DFT results

With DFT-HSE06, we obtain for a Co<sub>3</sub>RuNb<sub>2</sub>(10-10) slab (P6<sub>3</sub>/mmc, No. 194) (thickness t = 4.1 Å) a calculated band gap of 0.00 eV.
Calculations on a Hf<sub>8</sub>C<sub>2</sub>N<sub>3</sub>(110) slab (C2/m, No. 12) (thickness t = 11.0 Å) with DFT-PBEsol yield a density of states within about 0.2 eV of the Fermi level of 0.629 states/eV per atom.
Calculations on Sc-site Ta in Pt<sub>9</sub>Sc<sub>2</sub>Y (P4/mmm, No. 123) (1 of 4 replaced) with BEEF-vdW (remark: doubtful: it includes the strain energy of another functional's geometry) yield a substitution energy of 0.92 eV.
With DFT-r2SCAN, we obtain for a neutral O vacancy in Lu5Si3O (Fmmm) (36-atom cell) a density of states within about 0.4 eV of the Fermi level of 0.591 states/eV per atom.
With PBEsol+DMFT, we obtain for K2Pd2CoS4 (Fmmm) a largest lasting moment of a d shell in the paramagnet of 1.143 μB and a largest instantaneous moment of a d shell of 1.568 μB.
Calculations on IrCaSr<sub>2</sub> (Pnma, No. 62) with r2SCAN+SOC yield a calculated band gap of 0.00 eV.
Calculations on Ni substituting for B in Mg3BN3 (P4/mmm) (1 in 4) with DFT (LDA) (remark: doubtful: the moment doesn't fit the electron count, so bands are partly filled on this k-mesh) yield a net spin moment of the cell of 1.756 μB and a largest spin moment on one atom of 0.890 μB.
With DFT-HSE06, we obtain for a (10-10)-oriented film of Cu<sub>5</sub>Au (t<sub>film</sub> ≈ 12 Å, surface ∥ parent {11-20}_hex, Zn replacing the outermost Cu) a density of states within about 0.2 eV of the Fermi level of 0.287 states/eV per atom.
Calculations on Au<sub>5</sub>Ta (Amm2, No. 38) with EAM (force field) (remark: without LO-TO splitting) yield a highest zone-center phonon of 118 cm⁻¹.
Calculations on Zr-site Rh in rock-salt zirconium(IV) carbide (1 of 16 replaced) with vdW-DF3-opt1 yield a density of states within about 0.4 eV of the Fermi level of 0.265 states/eV per atom.
With r2SCAN+SOC, we obtain for a neutral Al-on-Ge antisite (site 5 of 5) in Zr4AlGe7 (C2) (48-atom cell) a density of states within about 0.4 eV of the Fermi level of 0.227 states/eV per atom.
Calculations on MnZr<sub>2</sub>Hf<sub>3</sub> (Cmmm, No. 65) with MACE-MPA-0 (machine-learned potential) yield a bulk modulus of 110 GPa.
Calculations on K<sub>2</sub>FrH<sub>3</sub> (P-3m1, No. 164) with DFT-HSE06 yield a formation energy of -0.16 eV per atom.
Calculations on an atomically thin sheet of Pt<sub>2</sub>Hf<sub>2</sub>S<sub>3</sub>Se<sub>5</sub> with HISS (remark: doubtful) yield an ionization energy of 6.32 eV.
With DFT-r2SCAN, we obtain for the (110) surface of Sc2PdAu (P4/mmm) (4.7 Å film) a mean distance to the nearest neighbour of 2.683 Å, a distance between the film's outermost nuclei of 2.365 Å and a shortest distance between two atoms of 2.653 Å.
Calculations on GeC2N4 (Pn-3m) with DFT-PBEsol yield a calculated band gap of 4.55 eV.